Calculated properties

crystal, system, theory, remark, C_Q (e²qQ/h) of ⁷¹Ga [MHz], EFG asymmetry parameter η
non-crystalline InGaZnO4 formed by cooling at 270 kelvin per picosecond, "Ga atom (bonded to 4 O at 1.85 to 1.89 Å), quenched structure 6, no defects", r2SCAN meta-GGA, such values missed their lab check; a learned potential made the glass, 21.4, 0.46